Simulation summary

Formula	Case	Functional	Remark	Log10 of the uptake rate on Mo(110) over that on Si3N4 (250 °C)	Log10 of the uptake rate on Mo(110) over that on Si3N4 (400 °C)	Log10 of the uptake rate on Mo(110) over that on Si3N4 (550 °C)
clean Mo(110) vs. a-Si3N4, σ(NH2) = 4.3 nm⁻², σ(NH) = 4.3 nm⁻²	initial uptake of MoO2Cl2 after the inhibitor hexafluoroacetylacetone (enol) (100 Pa; a layer with a one-molecule gap in each cell wherever it stays), precursor at 10 Pa	transition-state theory on rev-vdW-DF2//r2SCAN+rVV10 (no better than guessing on published processes)	this method missed its lab check on sticking probabilities; first steps on ideal surfaces, not a film's selectivity; one patch of a glass that a learned potential made; the slab has a lower form; this approach missed its lab check on selectivity; uptake on Mo(110) may be too high; uptake on Si3N4 is rough	6.0	5.6	5.3